Calculated properties

r2SCAN+rVV10 predicts that C9H13N3O5 (space group P21) has a ⟨V_Bader⟩(C) of 6.8 Å3, a ⟨V_Bader⟩(H) of 5.2 Å3, a ⟨V_Bader⟩(O) of 14.6 Å3 and a ⟨V_Bader⟩(N) of 12.5 Å3. r2SCAN+U predicts that AcCo2O6 (space group C2/m) has a ⟨V_Bader⟩(Co) of 6.5 Å3, a ⟨V_Bader⟩(Ac) of 21.8 Å3 and a ⟨V_Bader⟩(O) of 12.8 Å3. r2SCAN predicts that hexagonal LaNi2Ga3 (space group P6/mmm, No. 191) has a ⟨V_Bader⟩(La) of 21.1 Å3, a ⟨V_Bader⟩(Ni) of 14.3 Å3 and a ⟨V_Bader⟩(Ga) of 16.3 Å3. r2SCAN+rVV10 gives AcSbS (space group P4/nmm) a ⟨V_Bader⟩(Ac) of 24.5 Å3, a ⟨V_Bader⟩(Sb) of 31.3 Å3 and a ⟨V_Bader⟩(S) of 29.6 Å3. r2SCAN gives tetragonal CrNi2Ir (space group P4/mmm, No. 123) a ⟨V_Bader⟩(Cr) of 9.3 Å3, a ⟨V_Bader⟩(Ni) of 10.8 Å3 and a ⟨V_Bader⟩(Ir) of 17.1 Å3. r2SCAN gives tetragonal ScTi2Ga2 (space group P4/mbm, No. 127) a ⟨V_Bader⟩(Sc) of 13.1 Å3, a ⟨V_Bader⟩(Ti) of 14.3 Å3 and a ⟨V_Bader⟩(Ga) of 23.5 Å3. r2SCAN predicts that tetragonal Hf4CoCu (space group P4/mmm, No. 123) has a ⟨V_Bader⟩(Hf) of 18.1 Å3, a ⟨V_Bader⟩(Co) of 18.3 Å3 and a ⟨V_Bader⟩(Cu) of 18.7 Å3. r2SCAN predicts that orthorhombic Sr6Ag2In (space group Immm, No. 71) has a ⟨V_Bader⟩(Sr) of 28.0 Å3, a ⟨V_Bader⟩(Ag) of 46.9 Å3 and a ⟨V_Bader⟩(In) of 70.3 Å3. r2SCAN gives orthorhombic Ba3Ni4As4 (space group Pmmm, No. 47) a ⟨V_Bader⟩(Ba) of 24.7 Å3, a ⟨V_Bader⟩(Ni) of 16.7 Å3 and a ⟨V_Bader⟩(As) of 24.0 Å3. r2SCAN gives monoclinic Zn2GaAl6 (space group C2/m, No. 12) a ⟨V_Bader⟩(Zn) of 17.4 Å3, a ⟨V_Bader⟩(Ga) of 20.7 Å3 and a ⟨V_Bader⟩(Al) of 15.3 Å3. r2SCAN+rVV10 gives trigonal Cr2ZrO8 (space group P-3m1, No. 164) a ⟨V_Bader⟩(Cr) of 7.0 Å3, a ⟨V_Bader⟩(Zr) of 10.2 Å3 and a ⟨V_Bader⟩(O) of 15.8 Å3. r2SCAN gives hexagonal Zr3RhGa3Ge2 (space group P-62m, No. 189) a ⟨V_Bader⟩(Zr) of 15.1 Å3, a ⟨V_Bader⟩(Rh) of 19.8 Å3, a ⟨V_Bader⟩(Ga) of 15.5 Å3 and a ⟨V_Bader⟩(Ge) of 21.7 Å3. r2SCAN+rVV10 predicts that hexagonal InMoS2 (space group P6_3/mmc, No. 194) has a ⟨V_Bader⟩(In) of 26.3 Å3, a ⟨V_Bader⟩(Mo) of 12.6 Å3 and a ⟨V_Bader⟩(S) of 20.4 Å3. r2SCAN gives orthorhombic Zr (zirconium) (space group Ibam, No. 72) a ⟨V_Bader⟩(Zr) of 23.5 Å3. r2SCAN predicts that trigonal ZrTi3In2N2 (space group P3m1, No. 156) has a ⟨V_Bader⟩(Zr) of 14.9 Å3, a ⟨V_Bader⟩(Ti) of 10.4 Å3, a ⟨V_Bader⟩(In) of 25.3 Å3 and a ⟨V_Bader⟩(N) of 12.1 Å3. r2SCAN predicts that rhombohedral Ti3Fe8Al (space group R3m, No. 160) has a ⟨V_Bader⟩(Ti) of 10.8 Å3, a ⟨V_Bader⟩(Fe) of 14.2 Å3 and a ⟨V_Bader⟩(Al) of 11.2 Å3.